MACE-MPA-0 (machine-learned potential) gives Sn substituting for Mg in akimotoite (MgSiO3) (R-3) (1 in 14) an energy of substitution of 5.94 eV.